AFQMC on cohesion (against r²SCAN+rVV10) run on K4ZnAs2 (R-3m) finished: AFQMC correction to the cohesive energy = -0.17 eV/atom
AFQMC on cohesion (against r²SCAN) run on BaPbO3 (Imma) finished: AFQMC correction to the cohesive energy = 0.11 eV/atom
AFQMC on cohesion (against r²SCAN) run on InSiS3 (P-31m) finished: AFQMC correction to the cohesive energy = 0.11 eV/atom
AFQMC on cohesion (against r²SCAN) run on CdAlSbSe (R3m) finished: AFQMC correction to the cohesive energy = 0.08 eV/atom
AFQMC on cohesion (against r²SCAN+rVV10) run on rock-salt MgSe finished: AFQMC correction to the cohesive energy = -0.14 eV/atom
AFQMC on cohesion (against r²SCAN) run on CdBeGe2N4 (I-4) finished: AFQMC correction to the cohesive energy = 0.07 eV/atom
AFQMC on cohesion (against r²SCAN+rVV10) run on Al2SnTe (I-42d) finished: AFQMC correction to the cohesive energy = -0.07 eV/atom
AFQMC on cohesion (against r²SCAN+rVV10) run on MgAl2Se2S2 (R-3m) finished: AFQMC correction to the cohesive energy = -0.08 eV/atom
AFQMC on cohesion (against r²SCAN) run on wurtzite BP finished: AFQMC correction to the cohesive energy = -0.01 eV/atom
AFQMC on cohesion (against r²SCAN) run on ZnAlBS4 (I-4) finished: AFQMC correction to the cohesive energy = 0.04 eV/atom
AFQMC on cohesion (against r²SCAN+rVV10) run on BaAgTeF (P4/nmm) finished: AFQMC correction to the cohesive energy = -0.25 eV/atom
AFQMC on cohesion (against r²SCAN) run on Ca2SBr2 (P-3m1) finished: AFQMC correction to the cohesive energy = -0.04 eV/atom
AFQMC on cohesion (against r²SCAN+rVV10) run on MgGa2S4 (I-4) finished: AFQMC correction to the cohesive energy = -0.05 eV/atom
AFQMC on cohesion (against r²SCAN) run on NaGe2N3 (Cmc21) finished: AFQMC correction to the cohesive energy = 0.09 eV/atom
AFQMC on cohesion (against r²SCAN) run on Rb2LiAsO4 (Cmc2_1) finished: AFQMC correction to the cohesive energy = 0.04 eV/atom
AFQMC on cohesion (against r²SCAN+rVV10) run on anti-K2NiF4-type K4OBr2 finished: AFQMC correction to the cohesive energy = -0.07 eV/atom